First-principles data

1. monoclinic ZrO₂, silver substituting for zirconium, q = 0, S = 1/2, approximately C1 symmetry: PBEsol on HSE06 geometries (remark: a lower, rearranged state exists) total net spin on silver atoms 0.01 electrons, total net spin on oxygen atoms 1.02 electrons, total net spin on zirconium atoms -0.03 electrons
2. zinc-blende Si₀.₅Ge₀.₅, silver substituting for silicon, ordered alloy, charge state 0, S = 1/2, approximately Cs symmetry: r2SCAN on HSE06 geometries (remark: not the lowest state that a search found; not HSE06's ground state; may be spin-contaminated; sensitive to the k-mesh) total net spin on silver atoms 0.13 electrons, total net spin on germanium atoms 0.60 electrons, total net spin on silicon atoms 0.27 electrons